Compound; System; Method; Effective number of nearest neighbors of Gd; Mean bond length of gadolinium atoms [Å]; Effective number of nearest neighbors of Hf; Mean bond length of hafnium atoms [Å]; Effective number of nearest neighbors of Zr; Mean bond length of zirconium atoms [Å]
cation–anion co-doped tetragonal Hf0.5Zr0.5O2 (P42/nmc) with Gd on 6.25% of cation sites and F on 3.12% of anion sites; zero stress, one Hf15Zr15Gd2O62F2 special quasirandom structure (SQS); r2SCAN+rVV10; 7.6; 2.329; 6.4; 2.129; 6.8; 2.158